crystal	symmetry	functional	v_F (rms) [10⁵ m/s]	a-axis plasma energy ħω_p [eV]	ω_p (E ∥ b) [eV]	unscreened plasma frequency along c [eV]
Ir5 Mn1	P2/m	r2SCAN	4.69	5.90	6.50	3.67
Ni8 Si1	I4/mmm	r2SCAN	3.86	5.36	5.36	5.58